Simulation summary

a-In–Ga–Zn–O with cation ratio In:Ga:Zn = 2:1:1, In atom (bonded to 6 O; 3.48 Å from the defect) at interstitial H (charge -1; as H on metal; nearest metals Zn at 1.7 Å, In at 2.0 Å, Ga at 2.7 Å, In at 3.2 Å and In at 3.3 Å) / r²SCAN (remark: not checked against measurements; a learned potential made the glass; usually not the lowest form at this charge; without the cell's charged background, about 0.2 eV higher per unit of positive charge; with the core hole its sign may differ) / initial-state In 1s binding energy relative to the average for indium in the defect-free film: -0.16 eV / initial-state chemical shift of the In 1s XPS binding energy from the same atom's defect-free value: -0.11 eV
In2O3 with an amorphous structure, In atom (bonded to 5 O; to 6 O without the defect; 2.47 Å from the defect) at an O vacancy holding one H (charge -1; as H on metal; the missing O was bonded to 3 In; nearest metals In at 2.1 Å, In at 2.4 Å, In at 2.5 Å, In at 3.2 Å and In at 3.6 Å) / r²SCAN (remark: not checked against measurements; a learned potential made the glass; it may ionize in a larger cell; metals trap two of the electrons, and in HSE06 such forms are almost never as stable as charge +1; includes a lasting rearrangement of the glass; without the cell's charged background, about 0.2 eV higher per unit of positive charge; with the core hole its sign may differ) / initial-state In 1s binding energy relative to the average for indium in the defect-free film: 0.21 eV / initial-state chemical shift of the In 1s XPS binding energy from the same atom's defect-free value: 0.18 eV
a-In–Ga–Zn–O with cation ratio In:Ga:Zn = 4:2:3, In atom (bonded to 6 O; 2.63 Å from the defect) at interstitial H (charge +1; as a hydroxyl; nearest metals Zn at 2.4 Å, In at 2.5 Å, Zn at 2.5 Å, In at 2.6 Å and In at 2.6 Å) / r²SCAN (remark: not checked against measurements; a learned potential made the glass; without the cell's charged background, about 0.2 eV higher per unit of positive charge; with the core hole its sign may differ) / initial-state In 1s binding energy relative to the average for indium in the defect-free film: -0.06 eV / initial-state chemical shift of the In 1s XPS binding energy from the same atom's defect-free value: 0.29 eV
InGaZnO4 (amorphous, low density, 5.24 g/cm³), In atom (bonded to 5 O and 1 H; to 5 O without the defect; 1.96 Å from the defect) at interstitial H (charge -1; as H on metal; nearest metals Zn at 1.6 Å, In at 2.0 Å, Ga at 2.9 Å, Ga at 3.1 Å and In at 3.3 Å) / r²SCAN (remark: not checked against measurements; a learned potential made the glass; usually not the lowest form at this charge; without the cell's charged background, about 0.2 eV higher per unit of positive charge; with the core hole its sign may differ) / initial-state In 1s binding energy relative to the average for indium in the defect-free film: -0.59 eV / initial-state chemical shift of the In 1s XPS binding energy from the same atom's defect-free value: -0.39 eV
a-In–Ga–Zn–O with cation ratio In:Ga:Zn = 4:1:1, In atom (with a share of the trapped electrons; neighbours O at 2.02, 2.14 and 2.19 Å; nearest metal Ga at 2.77 Å; 2.6 Å from the defect) at interstitial H (charge -1; as a hydroxyl; nearest metals In at 2.6 Å, In at 2.6 Å, Zn at 2.7 Å, In at 2.8 Å and In at 2.8 Å) / r²SCAN (remark: not checked against measurements; a learned potential made the glass; metals trap two of the electrons, and in HSE06 such forms are almost never as stable as charge +1; without the cell's charged background, about 0.2 eV higher per unit of positive charge; with the core hole its sign may differ) / initial-state In 1s binding energy relative to the average for indium in the defect-free film: 0.17 eV / initial-state chemical shift of the In 1s XPS binding energy from the same atom's defect-free value: 0.43 eV
In-Zn-O in the amorphous phase (In:Zn at. ratio 1:1), In atom (bonded to 5 O; 2.16 Å from the defect) at an O vacancy (charge 0; the missing O was bonded to 4 In; nearest metals In at 1.7 Å, In at 2.2 Å, In at 2.3 Å, In at 2.6 Å and Zn at 3.1 Å) / r²SCAN (remark: not checked against measurements; a learned potential made the glass; includes a lasting rearrangement of the glass; with the core hole its sign may differ) / initial-state In 1s binding energy relative to the average for indium in the defect-free film: 0.20 eV / initial-state chemical shift of the In 1s XPS binding energy from the same atom's defect-free value: -0.06 eV
a-In–Ga–Zn–O with cation ratio In:Ga:Zn = 3:1:1, In atom (bonded to 5 O; 3.15 Å from the defect) at an O vacancy holding two H (charge 0; as two H on metals; the missing O was bonded to 3 In and 1 Ga; nearest metals Ga at 1.8 Å, In at 2.3 Å, In at 2.7 Å, In at 2.7 Å and In at 3.4 Å) / r²SCAN (remark: not checked against measurements; a learned potential made the glass; with the core hole its sign may differ) / initial-state In 1s binding energy relative to the average for indium in the defect-free film: -0.19 eV / initial-state chemical shift of the In 1s XPS binding energy from the same atom's defect-free value: -0.34 eV
a-In–Ga–Zn–O with cation ratio In:Ga:Zn = 5:1:3, In atom (bonded to 5 O; to 6 O without the defect; 2.72 Å from the defect) at interstitial H (charge -1; as a hydroxyl; nearest metals Zn at 2.4 Å, In at 2.6 Å, In at 2.7 Å, In at 2.7 Å and In at 2.8 Å) / r²SCAN (remark: not checked against measurements; a learned potential made the glass; it may ionize in a larger cell; metals trap two of the electrons, and in HSE06 such forms are almost never as stable as charge +1; without the cell's charged background, about 0.2 eV higher per unit of positive charge; with the core hole its sign may differ) / initial-state In 1s binding energy relative to the average for indium in the defect-free film: 0.32 eV / initial-state chemical shift of the In 1s XPS binding energy from the same atom's defect-free value: 0.54 eV
a-In–Ga–Zn–O with cation ratio In:Ga:Zn = 2:1:2, In atom (bonded to 6 O; to 5 O without the defect; 2.50 Å from the defect) at interstitial H (charge -1; as a hydroxyl; nearest metals Zn at 2.3 Å, In at 2.5 Å, Zn at 2.5 Å, In at 2.6 Å and Ga at 2.7 Å) / r²SCAN (remark: not checked against measurements; a learned potential made the glass; it may ionize in a larger cell; metals trap two of the electrons, and in HSE06 such forms are almost never as stable as charge +1; includes a lasting rearrangement of the glass; without the cell's charged background, about 0.2 eV higher per unit of positive charge; with the core hole its sign may differ) / initial-state In 1s binding energy relative to the average for indium in the defect-free film: 0.31 eV / initial-state chemical shift of the In 1s XPS binding energy from the same atom's defect-free value: 0.12 eV
In-Zn-O in the amorphous phase (In:Zn at. ratio 1:3), In atom (with a share of the trapped electrons; neighbours O at 2.13, 2.25, 2.25 and 2.27 Å; nearest metal Zn at 2.70 Å; 4.24 Å from the defect) at interstitial H (charge -1; as a hydroxyl; nearest metals Zn at 2.2 Å, Zn at 2.3 Å, In at 2.5 Å, In at 2.6 Å and In at 2.6 Å) / r²SCAN (remark: not checked against measurements; a learned potential made the glass; it may ionize in a larger cell; metals trap two of the electrons, and in HSE06 such forms are almost never as stable as charge +1; includes a lasting rearrangement of the glass; without the cell's charged background, about 0.2 eV higher per unit of positive charge; with the core hole its sign may differ) / initial-state In 1s binding energy relative to the average for indium in the defect-free film: 0.31 eV / initial-state chemical shift of the In 1s XPS binding energy from the same atom's defect-free value: 0.30 eV
In-Ga-O in the amorphous phase (In:Ga at. ratio 1:1), In atom (bonded to 6 O; 2.75 Å from the defect) at an O vacancy holding one H (charge +1; as H on metal; the missing O was bonded to 3 In and 1 Ga; nearest metals Ga at 1.9 Å, In at 2.2 Å, In at 2.5 Å, In at 2.8 Å and In at 3.2 Å) / r²SCAN (remark: not checked against measurements; a learned potential made the glass; without the cell's charged background, about 0.2 eV higher per unit of positive charge; with the core hole its sign may differ) / initial-state In 1s binding energy relative to the average for indium in the defect-free film: -0.14 eV / initial-state chemical shift of the In 1s XPS binding energy from the same atom's defect-free value: 0.07 eV
a-In–Ga–Zn–O with cation ratio In:Ga:Zn = 10:1:1, In atom (with a share of the trapped electrons; neighbours O at 2.10, 2.11, 2.16 and 2.29 Å; nearest metal In at 3.20 Å; 2.28 Å from the defect) at an O vacancy (charge 0; the missing O was bonded to 3 In; nearest metals In at 1.8 Å, In at 2.3 Å, In at 2.3 Å, In at 3.1 Å and In at 3.6 Å) / r²SCAN (remark: not checked against measurements; a learned potential made the glass; it may ionize in a larger cell; with the core hole its sign may differ) / initial-state In 1s binding energy relative to the average for indium in the defect-free film: 0.53 eV / initial-state chemical shift of the In 1s XPS binding energy from the same atom's defect-free value: 0.27 eV
a-In–Ga–Zn–O with cation ratio In:Ga:Zn = 1:1:4, In atom (bonded to 5 O; 3.17 Å from the defect) at interstitial H (charge -1; as a hydroxyl; nearest metals Zn at 2.4 Å, Zn at 2.5 Å, Ga at 2.5 Å, Ga at 2.8 Å and In at 3.2 Å) / r²SCAN (remark: not checked against measurements; a learned potential made the glass; it may ionize in a larger cell; metals trap two of the electrons, and in HSE06 such forms are almost never as stable as charge +1; includes a lasting rearrangement of the glass; without the cell's charged background, about 0.2 eV higher per unit of positive charge; with the core hole its sign may differ) / initial-state In 1s binding energy relative to the average for indium in the defect-free film: 0.02 eV / initial-state chemical shift of the In 1s XPS binding energy from the same atom's defect-free value: -0.12 eV
a-In–Ga–Zn–O with cation ratio In:Ga:Zn = 3:1:2, In atom (with a share of the trapped electrons; neighbours O at 2.10, 2.13 and 2.27 Å; nearest metal In at 2.98 Å; 2.0 Å from the defect) at an O vacancy holding one H (charge -1; as H on metal; the missing O was bonded to 4 In; nearest metals In at 1.9 Å, In at 2.0 Å, In at 2.3 Å, In at 2.3 Å and Ga at 3.5 Å) / r²SCAN (remark: not checked against measurements; a learned potential made the glass; metals trap two of the electrons, and in HSE06 such forms are almost never as stable as charge +1; without the cell's charged background, about 0.2 eV higher per unit of positive charge; with the core hole its sign may differ) / initial-state In 1s binding energy relative to the average for indium in the defect-free film: 0.46 eV / initial-state chemical shift of the In 1s XPS binding energy from the same atom's defect-free value: 0.05 eV
a-In–Ga–Zn–O with cation ratio In:Ga:Zn = 5:1:6, In atom (neighbours O at 2.12, 2.18, 2.24, 2.26 and 2.30 Å; H at 1.85 Å; nearest metal In at 3.09 Å; 1.85 Å from the defect) at an O vacancy holding one H (charge +1; as H on metal; the missing O was bonded to 3 In; nearest metals In at 2.1 Å, In at 2.3 Å, In at 2.6 Å, In at 2.9 Å and In at 3.3 Å) / r²SCAN (remark: not checked against measurements; a learned potential made the glass; without the cell's charged background, about 0.2 eV higher per unit of positive charge; with the core hole its sign may differ) / initial-state In 1s binding energy relative to the average for indium in the defect-free film: 0.31 eV / initial-state chemical shift of the In 1s XPS binding energy from the same atom's defect-free value: 0.36 eV
In-Zn-O in the amorphous phase (In:Zn at. ratio 5:1), In atom (bonded to 5 O; to 6 O without the defect; 3.14 Å from the defect) at interstitial H (charge -1; as a hydroxyl; nearest metals In at 2.4 Å, In at 2.6 Å, In at 2.6 Å, In at 2.9 Å and In at 3.0 Å) / r²SCAN (remark: not checked against measurements; a learned potential made the glass; it may ionize in a larger cell; metals trap two of the electrons, and in HSE06 such forms are almost never as stable as charge +1; includes a lasting rearrangement of the glass; without the cell's charged background, about 0.2 eV higher per unit of positive charge; with the core hole its sign may differ) / initial-state In 1s binding energy relative to the average for indium in the defect-free film: 0.21 eV / initial-state chemical shift of the In 1s XPS binding energy from the same atom's defect-free value: 0.56 eV
In-Zn-O in the amorphous phase (In:Zn at. ratio 1:2), In atom (bonded to 6 O; 3.63 Å from the defect) at interstitial H (charge -1; as a hydroxyl; nearest metals Zn at 2.4 Å, Zn at 2.5 Å, In at 2.6 Å, In at 2.6 Å and In at 2.8 Å) / r²SCAN (remark: not checked against measurements; a learned potential made the glass; it may ionize in a larger cell; metals trap two of the electrons, and in HSE06 such forms are almost never as stable as charge +1; includes a lasting rearrangement of the glass; without the cell's charged background, about 0.2 eV higher per unit of positive charge; with the core hole its sign may differ) / initial-state In 1s binding energy relative to the average for indium in the defect-free film: 0.18 eV / initial-state chemical shift of the In 1s XPS binding energy from the same atom's defect-free value: 0.14 eV
In-Zn-O in the amorphous phase (In:Zn at. ratio 2:1), In atom (bonded to 6 O; 3.47 Å from the defect) at interstitial H (charge -1; as H on metal; nearest metals Zn at 1.6 Å, Zn at 1.7 Å, In at 3.0 Å, Zn at 3.3 Å and In at 3.4 Å) / r²SCAN (remark: not checked against measurements; a learned potential made the glass; usually not the lowest form at this charge; without the cell's charged background, about 0.2 eV higher per unit of positive charge; with the core hole its sign may differ) / initial-state In 1s binding energy relative to the average for indium in the defect-free film: 0.02 eV / initial-state chemical shift of the In 1s XPS binding energy from the same atom's defect-free value: 0.15 eV
amorphous In-Ga-Zn oxide (In:Ga:Zn = 2:2:1), In atom (bonded to 6 O; 2.70 Å from the defect) at interstitial H (charge +1; as a hydroxyl; nearest metals In at 2.5 Å, In at 2.7 Å, In at 2.7 Å, In at 2.7 Å and Zn at 2.7 Å) / r²SCAN (remark: not checked against measurements; a learned potential made the glass; includes a lasting rearrangement of the glass; without the cell's charged background, about 0.2 eV higher per unit of positive charge; with the core hole its sign may differ) / initial-state In 1s binding energy relative to the average for indium in the defect-free film: -0.30 eV / initial-state chemical shift of the In 1s XPS binding energy from the same atom's defect-free value: -0.15 eV
a-In–Ga–Zn–O with cation ratio In:Ga:Zn = 2:3:1, In atom (bonded to 6 O; 3.04 Å from the defect) at interstitial H (charge -1; as a hydroxyl; nearest metals Zn at 2.5 Å, Ga at 2.6 Å, In at 2.8 Å, In at 2.9 Å and In at 3.0 Å) / r²SCAN (remark: not checked against measurements; a learned potential made the glass; metals trap two of the electrons, and in HSE06 such forms are almost never as stable as charge +1; includes a lasting rearrangement of the glass; without the cell's charged background, about 0.2 eV higher per unit of positive charge; with the core hole its sign may differ) / initial-state In 1s binding energy relative to the average for indium in the defect-free film: 0.11 eV / initial-state chemical shift of the In 1s XPS binding energy from the same atom's defect-free value: 0.20 eV
amorphous In-Ga-Zn oxide (In:Ga:Zn = 1:1:2), In atom (with a share of the trapped electrons; neighbours O at 2.12, 2.35 and 2.44 Å; nearest metal Zn at 2.85 Å; 2.89 Å from the defect) at interstitial H (charge -1; as a hydroxyl; nearest metals Zn at 2.3 Å, Zn at 2.5 Å, Zn at 2.6 Å, In at 2.9 Å and Zn at 2.9 Å) / r²SCAN (remark: not checked against measurements; a learned potential made the glass; it may ionize in a larger cell; metals trap two of the electrons, and in HSE06 such forms are almost never as stable as charge +1; includes a lasting rearrangement of the glass; without the cell's charged background, about 0.2 eV higher per unit of positive charge; with the core hole its sign may differ) / initial-state In 1s binding energy relative to the average for indium in the defect-free film: 0.23 eV / initial-state chemical shift of the In 1s XPS binding energy from the same atom's defect-free value: 0.23 eV
amorphous In-Ga oxide (In:Ga = 1:5), In atom (bonded to 6 O; 3.86 Å from the defect) at an O vacancy holding one H (charge -1; as H on metal; the missing O was bonded to 3 Ga; nearest metals Ga at 1.9 Å, Ga at 2.0 Å, Ga at 2.6 Å, Ga at 3.2 Å and Ga at 3.4 Å) / r²SCAN (remark: not checked against measurements; a learned potential made the glass; metals trap two of the electrons, and in HSE06 such forms are almost never as stable as charge +1; without the cell's charged background, about 0.2 eV higher per unit of positive charge; with the core hole its sign may differ) / initial-state In 1s binding energy relative to the average for indium in the defect-free film: -0.62 eV / initial-state chemical shift of the In 1s XPS binding energy from the same atom's defect-free value: -0.04 eV